RPBE on r2SCAN geometries gives the recoil ejection of SiCl from the surface of Cl-modified H-Si(111) (originally one H on each top Si, 7.8 Cl/nm² in place of H) (entire SiCl fragment knocked perpendicularly away from the surface, initially held by 3 Si–Si bonds with its Si atom 2.06 Å lower than the highest atom, lateral cell area 1.15 nm², 0 K) (remark: the same calculation in r2SCAN missed its lab check on differences between elements' cohesive energies) a neutral SiCl removal energy at frozen geometry of 5.08 eV. r2SCAN predicts that the recoil ejection of OH from the surface of rearranged form of amorphous SiO2 with OH (recoil group: whole OH, direction: outward normal, surface attachment: 1 O-Si bond, depth of group's O below highest atom: 0.31 Å, cell: 1.45 nm², temperature: 0 K) (remark: not checked against measurements; a learned potential made the glass) has a neutral OH removal energy at frozen geometry of 6.06 eV. r2SCAN+rVV10 on r2SCAN geometries predicts that the recoil ejection of GeH2 from the surface of H/Si0.5Ge0.5(100)-(2×1) (1 H per dimer atom) + HF (0.8 nm⁻²) (kick along the outward normal to the group GeH2 as a whole, which has 1 Ge-Si and 1 Ge-Ge bonds to the surface and whose Ge lies 1.38 Å below the highest atom, 1.22 nm² cell at 0 K) (remark: not checked against measurements) has a neutral GeH2 removal energy at frozen geometry of 4.52 eV.